{"formula": "silanol-terminated SiO2 (α-cristobalite, (101) face) with 4.9 single ≡Si–OH sites per nm²", "case": "C atom (bonded to 3 H and C; one of 8 alike) of intact adsorbed Hf(OiPr)4, coverage 0.61 per nm²", "xc": "r²SCAN ΔSCF on r²SCAN+rVV10 geometries", "remark": "its lab check passed, but had no case like this; at best metastable, as a reacted form is lower", "C 1s binding energy (referenced to the vacuum level of the adsorbate-free surface, calibrated to one measured line) [eV]": 289.96}
{"formula": "ferroelectric LN", "case": "Ni atom occupying a Li lattice site", "xc": "DD-RSH-CAM", "remark": "a further charge may be stable; this method missed its lab check", "most positive stable charge [e]": 3, "lowest stable charge state [e]": -1}
{"formula": "aqueous [Co(NH3)4(H2O)2]²⁺", "case": "octahedral, quartet", "xc": "ωB97M-V/SMD//B3LYP-D4 with no outer waters", "Wiberg bond order of the Co–NH3 bond": 0.20, "lowest Co–OH2 Wiberg bond index": 0.12, "max. WBI(Co–OH2)": 0.13}
{"formula": "one excess La atom in amorphous carbon hydrogenated to 36 at.% H", "case": "Fermi level at mid-gap", "xc": "DD-PBE0 on r²SCAN geometries", "remark": "not checked against measurements; the glass is a bond-switching model; no lower charge was tried", "most stable charge state [e]": 0.00}
{"formula": "Li atom inserted into amorphous Ta3N5", "case": "Fermi level at mid-gap", "xc": "HSE06 on r²SCAN geometries", "remark": "not checked against measurements; a learned potential made the glass", "most stable charge state [e]": 1}
{"formula": "reaction of adsorbed MoF6 with adsorbed B to give adsorbed MoF5 and adsorbed BF on Mo(110) pre-covered with 23.2 B atoms per nm²", "case": "1.12 nm² cell", "xc": "rev-vdW-DF2", "remark": "this method missed its lab check on clean surfaces' barriers; only an estimate, as no saddle converged; it binds differently on the clean surface; the top lies below the separated reactants or products", "difference in gas-referenced transition-state energy between the covered and clean surfaces (covered − clean) [eV]": 0.27}
{"formula": "reaction CCHCHCHCCH2CH2CO* + O* → CCHCHCHCCHCH2CO* + OH* on the Rh(111) surface", "xc": "rev-vdW-DF2", "carbon-hydrogen distance in the activated complex (bond being broken) [Å]": 1.50, "H–O distance in the transition state, forming bond [Å]": 1.16, "magnitude of the imaginary vibrational wavenumber at the saddle point, slab kept rigid [cm⁻¹]": 1259, "q_Bader(ads) at the TS [e]": -1.30, "ZPE correction to the forward barrier [eV]": -0.18}
{"formula": "amorphous InGaZnO4 of low density (4.75 g/cm³)", "case": "O atom (bonded to 1 In, 1 Ga and 2 Zn at 1.89 to 2.26 Å), defect-free, quenched sample 2", "xc": "r2SCAN meta-GGA", "remark": "such values missed their lab check; a learned potential made the glass", "NQCC C_Q for ¹⁷O [MHz]": -3.14, "quadrupole asymmetry parameter η": 0.04}